Calculated properties

When the etch step *In + *AsH2 + HF(g) → *In-F + AsH3(g) (HF turning AsH2 into AsH3; once the site has reacted with 2 HF) on clean InAs(110) (in-plane cell area of 1.57 nm²) is calculated with r²SCAN+rVV10 (remark: the saddle covers only a later part of the step; charges from the smooth valence density), the Bader charge of the reacting As atom at the transition state is 0.35 e, the Bader charge of the reacting F atom at the transition state is -0.74 e and the Bader charge of the reacting H atom at the transition state is 0.30 e.